- reaction of NH3 with SiH2(GeH3)2 in water to give SiH2(NH2)(GeH3) and GeH4, 1 M in pure H2O, no dissociation, no explicit solvent waters: r²SCAN-D4/SMD//B3LYP-D4 (remark: checked against only a few measurements) Gibbs energy of reaction at 25 °C -14.9 kJ/mol
- gas-phase ion-pair formation e⁻ + C6F5 → C6F4⁺ (SMILES Fc1c#cc(F)c(F)c1F) + F⁻ + e⁻, parent molecule: pentafluorophenyl radical: ωB97M-V//ωB97X-D3(BJ) (remark: not checked against measurements) thermochemical threshold energy at 0 K 10.34 eV
- w-ZnO:Mg with Mg at 66.7% of cation sites, film orientation (0001), -3% biaxial strain, single quasi-random Mg32Zn16O48 supercell, mono-domain: r2SCAN (remark: not checked against measurements) elastic constant C11 220 GPa, elastic constant C12 126 GPa, elastic constant C13 104 GPa, elastic constant C33 240 GPa, elastic constant C44 40 GPa
- YAG (Y3Al5O12) (Ia-3d), La on Y's site, with the pure elements as reservoirs: rev-vdW-DF2 with HSE06 band edges (remark: not checked against measurements) formation energy with Fermi level in mid gap 0.96 eV, most stable charge with Fermi level in mid gap 0.00 e
- diamond cubic Si (Fd-3m, no. 227), Zn_Si–C_i, charge -1, spin 1/2, about C2v symmetry, nucleus: Zn with 1 C at 1.94 Å and 2 Si at 2.29 Å, part of the defect, 1.94 Å from the atom with the most spin: HSE06 (remark: a lower, rearranged state exists; the isotropic part lacks core polarization) isotropic ⁶⁷Zn hyperfine coupling a -21.7 MHz, axial ⁶⁷Zn hyperfine coupling b (A∥ = a + 2b) -2.19 MHz
- ZnGaInO4 (P2/m, no. 10), Zn_Ga center, Ga and Zn ordered in rows, charge 0, spin 1/2, about Cs symmetry, nucleus: Ga with 5 O at 1.88 to 2.00 Å, 1.94 Å from the atom with the most spin: HSE06 (remark: the isotropic part lacks core polarization) isotropic ⁶⁹Ga hyperfine coupling a -68.7 MHz, axial ⁶⁹Ga hyperfine coupling b (A∥ = a + 2b) 1.13 MHz
- (001)-oriented anatase TiO2 after surface hydroxylation (4.7 × 10¹⁴ terminal OH groups/cm²), C atom (in C6H15O3Ti; bonded to 3 H and C; one of 4 alike) of the adsorbed product of the step O-Ti(OiPr)3* + H2O → O-Ti(OH)(OiPr)2* + iPrOH (earlier: Ti(OiPr)4 binds at O-H and loses OiPr as iPrOH), coverage = 0.78/nm2: PBEsol ΔSCF on r²SCAN+rVV10 geometries (remark: not checked against measurements; the real surface's full reconstruction is left out; the product may have lower forms) core-level C 1s binding-energy shift (relative to C bonded to 3 H and C in gaseous Ti(OiPr)4) -0.29 eV
- La-doped, O-deficient tetragonal ZrO2 (P42/nmc) with La on 6.25% of cation sites and compensating vacancies on 1.56% of O sites, coherent with the (111) plane of the polar phase at -1% biaxial strain, in its own most stable orientation, one SQS supercell (Zr30La2O63): r²SCAN+rVV10 (remark: this method missed its lab check; functionals disagree widely) mean static permittivity (at fixed strain) 91.3, static permittivity normal to the film (at fixed strain, with its fourfold axis at about 55° to the film's normal) 135.8, lowest principal static permittivity (at fixed strain) 21.3, middle principal static permittivity (at fixed strain) 51.7, highest principal static permittivity (at fixed strain) 201.0
- cyclo[CH2CH2CH2CH2CHCH] adsorbed on Al-terminated γ-TiAl(110): rev-vdW-DF2 longest C-C bond length within the adsorbate 1.53 Å
- Si(OMe)4 adsorbed on α-cristobalite SiO2(101) with 4.9 single silanols per nm², molecular adsorption, coverage 0.61 nm⁻²: ωB97M-V//r²SCAN+rVV10 (remark: the same calculation in r2SCAN+rVV10 missed its lab check) adsorption energy (negative if bound) -1.03 eV
- isolated neutral Li–Y diatomic system, lowest state found, referenced to the free atoms: scalar-relativistic LDA (remark: not checked against measurements) interaction energy (0.8 Å apart) 71.20 eV, interaction energy (0.9 Å apart) 47.24 eV, interaction energy (1 Å apart) 31.35 eV, interaction energy (1.1 Å apart) 20.70 eV, interaction energy (1.2 Å apart) 13.61 eV, interaction energy (1.3 Å apart) 8.957 eV
- monoclinic HfO2 (P2_1/c, no. 14), Ta_Hf–N_i, charge state 0, 3-fold coordinated O site, C1 symmetry: PBEsol at r²SCAN's lattice bond length N-O (at the defect) 1.472 Å
- non-crystalline Si3N4 with 4.3 NH2 and 4.3 NH groups per square nanometre and WF5 grafted onto N by reaction of WF6 with a surface N-H group (HF released), reaction WF5* + H2 → WHF4* + HF, 1.16 nm² of surface per supercell: HSE06-D3(BJ)//r²SCAN+rVV10 (remark: not checked against measurements; its edge-sharing tetrahedra may be unusually reactive; one patch of a glass that a learned potential made; the precursor's own reaction is doubtful; the products lie above the transition state; the slab has a lower form) activation barrier (from the adsorbed state) 0.99 eV, transition-state energy (relative to the separated reactants) 0.88 eV
- bare Mo(110), C atom (bonded to 3 H and N; one of 4 alike) of intact adsorbed SiMe2(NMe2)2, coverage 0.89 per nm²: RPBE ΔSCF on r²SCAN+rVV10 geometries (remark: its lab check passed, but had no case like this; at best metastable, as a reacted form is lower) core-level C 1s binding energy (from the Fermi level, calibrated to one measured line) 285.99 eV
- As_Si defect 2.8 Å beneath the Si/Ti-terminated (131) surface of C54 TiSi2, lattice parameters a < b < c: BEEF-vdW on rescaled rev-vdW-DF2 geometries (remark: the same calculation in rev-vdW-DF2 missed its lab check on pure metals) substitution energy (As taken from gaseous AsH3 minus 3/2 H2, Si returned to solid Si) -0.56 eV, segregation energy (from the like site 4.6 Å deep, negative if this site is favored) 0.07 eV
- reaction AlH2(acac)* → AlH(acac)* + H* on Al/Ir-terminated IrAl(110), acac: acetylacetonate: harmonic transition-state theory on RPBE//rev-vdW-DF2 (remark: a bond is so stretched that an adsorbate may be little more than its pieces) log10 of the forward rate constant in s⁻¹ (200 °C) 11.5, log10 of the forward rate constant in s⁻¹ (300 °C) 11.8, log10 of the forward rate constant in s⁻¹ (400 °C) 12.0, log10 of the backward rate constant in s⁻¹ (300 °C, per site at unit coverages) 9.7
- HCl-induced splitting of Al(OH)2(H2O)-OAl(OH)2(H2O) (Al2O3 model cluster) at its Al–O bond under aqueous conditions, with 3 extra waters treated explicitly, 1 mol L⁻¹ preassembled etchant, metal first coordinates the incoming group: DLPNO-CCSD(T)/CBS//B3LYP-D4 plus ωB97M-V/SMD solvation (remark: this method missed its lab check; includes the metal's uptake of water; the metal may hold too few waters; forms with a further bridge, which can be much lower, were left out) Gibbs energy of the reactant complex relative to the separated reactants (25 °C) -56.6 kJ/mol, Gibbs energy of the first transition state relative to the separated reactants (Al-Cl forms, 25 °C) -7.9 kJ/mol, Gibbs energy of the intermediate relative to the separated reactants (with the bond whole and a new group other than water on the metal, 25 °C) -37.2 kJ/mol, Gibbs energy of the second transition state relative to the separated reactants (Al-O breaks, 25 °C) 6.8 kJ/mol, Gibbs energy of the product complex relative to the separated reactants (25 °C) -17.8 kJ/mol
- amorphous In-Ga-Zn oxide (In:Ga:Zn = 5:1:6), O atom (bonded to 1 In, 1 Ga and 1 Zn; 2.86 Å from the defect) at an O vacancy holding one H (charge +1; as H on metal; the missing O was bonded to 1 In, 1 Ga and 1 Zn; nearest metals Ga at 1.8 Å, Zn at 2.0 Å, In at 2.5 Å, Zn at 3.3 Å and In at 3.8 Å): HSE06 on r²SCAN geometries (remark: such values missed their lab check; a learned potential made the glass) quadrupole coupling C_Q of ¹⁷O -4.38 MHz
- H abstraction from N2H4* by Me-amd* yielding NH2NH* and HMe-amd* on the (0001) surface of ruthenium, HMe-amd: N,N'-dimethylacetamidine, Me-amd: N,N'-dimethylacetamidinate: harmonic transition-state theory on RPBE//rev-vdW-DF2 log10 of the forward rate constant in s⁻¹ (200 °C, per site at unit coverages) 4.5, log10 of the forward rate constant in s⁻¹ (300 °C, per site at unit coverages) 5.7, log10 of the forward rate constant in s⁻¹ (400 °C, per site at unit coverages) 6.6, log10 of the backward rate constant in s⁻¹ (300 °C, per site at unit coverages) 5.9
- Al/Ni-terminated NiAl(110) with an adlayer of H atoms, slab area 0.94 × 10⁻¹⁴ cm² per cell: rev-vdW-DF2 work function (1.1 per nm²) 4.85 eV, mean Bader charge per adsorbate (1.1 per nm²) -0.42 e, work function (4.3 per nm²) 4.70 eV, mean Bader charge per adsorbate (4.3 per nm²) -0.41 e, work function (6.4 per nm²) 4.58 eV, mean Bader charge per adsorbate (6.4 per nm²) -0.42 e
- Sn5Ba (P6/mmm, no. 191), r2SCAN-optimized geometry: r²SCAN + Boltzmann transport with a constant mean free path (remark: not checked against measurements) transverse orbital magnetoresistance Δρ/ρ (averaged over three axes, with field times mean free path at 100 T nm) 4.7 %, transverse orbital magnetoresistance Δρ/ρ (averaged over three axes, with field times mean free path at 1000 T nm) 91 %, longitudinal orbital magnetoresistance Δρ/ρ (averaged over three axes, with field times mean free path at 100 T nm) 2.1 %, longitudinal orbital magnetoresistance Δρ/ρ (averaged over three axes, with field times mean free path at 1000 T nm) 22 %
- bare α-Al2O3(0001), O atom (bonded to H and C, and to Al of the surface; donating an H bond to O) of intact adsorbed acetylacetone (enol), coverage 0.73 per nm²: HSE06 ΔSCF on r²SCAN+rVV10 geometries (remark: not checked against measurements; at best metastable, as a reacted form is lower) core-level O 1s binding-energy shift (relative to O bonded to H and C in gaseous Hacac) 1.60 eV
- the gas-phase dissociative electron attachment e⁻ + SiHClI → SiHCl⁻ + I: CCSD(T)//ωB97X-D3(BJ) (remark: not checked against measurements) thermochemical threshold energy at 0 K 0.68 eV
- one Cu atom on free-standing monolayer 1T-SnS2 with one S vacancy in the upper face: rev-vdW-DF2 on r²SCAN+rVV10 geometries (remark: not checked against measurements) barrier to pass through the sheet from where it lands (from above) 1.29 eV, barrier to pass through the sheet from where it lands (from below) 1.94 eV
- pair of bare W(110) and, as its reference, amorphous SiO2 with 4.1 OH/nm², initial uptake of (cyclopentadienyl)trimethoxohafnium after the inhibitor acetic acid (100 Pa; a layer with a one-molecule gap in each cell wherever it stays), precursor partial pressure 10 Pa: transition-state theory on optB88-vdW//r²SCAN+rVV10 (no better than guessing on published processes) (remark: r2SCAN+rVV10 missed its lab check on sticking probabilities; first steps on ideal surfaces, not a film's selectivity; one patch of a glass that a learned potential made; the slab has a lower form; this approach missed its lab check on selectivity; uptake on SiO2 may be too low; uptake on W(110) may be too low) log10 of the uptake rate on W(110) over that on SiO2 (150 °C) -25.6
- near-interfacial V_O defect with one H atom added, a-HfO2 on a-In3GaZn2O8, distance from interface 1 into the amorphous In3GaZn2O8: 0.5 Å: TASK (remark: one site in one model; shallow levels aren't counted; the passivant doesn't stay bonded at the defect) stable charge with the Fermi level at the VBM of amorphous In3GaZn2O8 3 e, stable charge with the Fermi level at the CBM of amorphous In3GaZn2O8 1 e
- Ni3P (I-4, no. 82): r²SCAN+rVV10//rev-vdW-DF2 (remark: not checked against measurements) harmonic enthalpy of formation at 298 K (from solid Ni and black phosphorus) -0.445 eV/atom
- a-In2O3, In atom (bonded to 4 O and 1 H; to 5 O without the defect; 1.60 Å from the defect) at an O vacancy holding one H (charge +1; as H on metal; the missing O was bonded to 3 In; nearest metals In at 1.6 Å, In at 2.2 Å, In at 2.4 Å, In at 3.1 Å and In at 3.8 Å): LAK on r²SCAN geometries (remark: such values missed their lab check, which had only other elements; a learned potential made the glass; includes a lasting rearrangement of the glass) quadrupole coupling C_Q of ¹¹⁵In 215 MHz
- hydroxylated wurtzite ZnO(0001) with 5.6 bridging OH per nm², after replacing 0.9 OH per nm² by F, periodic surface cell, 1.08 nm² in area: r²SCAN+rVV10 (remark: the polar slab has an unscreened field) number of broken back bonds in the cell 0.0
- GeSi3 (P-4m2, no. 115), Sr_Ge center, ordered alloy: r²SCAN with HSE06 band edges (remark: a further charge may be stable; this method missed its lab check) highest stable charge 0.00 e
- interstitially incorporated Bi in amorphous Al2O3, in the +1 charge state, mean over the most stable site of each cell: r2SCAN (remark: a learned potential made the glass) Bader charge of Bi 0.69 e, net spin moment 0 μB
- TaSi2 (P6_222, no. 180), V_Ta center: PBEsol + dilute-defect thermodynamics with r²SCAN vibrations (remark: the same calculation in r2SCAN missed its lab check on diffusion in compounds) log10 of the equilibrium concentration per lattice site at 400 °C (stoichiometric crystal) -15.5, log10 of the equilibrium concentration per lattice site at 400 °C (0.2 at.% excess Si) -2.7, log10 of the equilibrium concentration per lattice site at 400 °C (0.2 at.% excess Ta) -28.6